compound & space group & system & measured & method & remark & electronic density of states near the Fermi level (within about 0.4 eV) [states/eV per atom] & Γ-point frequency of the computational cell's topmost phonon branch [cm⁻¹] & largest single-site spin moment (m_max) [Bohr magnetons] \\
\hline
PtMn & #123 & uniaxial strain ε = +0.8% along [001] & unstrained PtMn (P4/mmm): ordered moment 4.3 μB (for Mn, neutron diffraction) & PBEsol & doubtful: the run may have ended in a false, metastable or unconverged electronic or spin state & 0.634 & 233.4 & 3.496 \\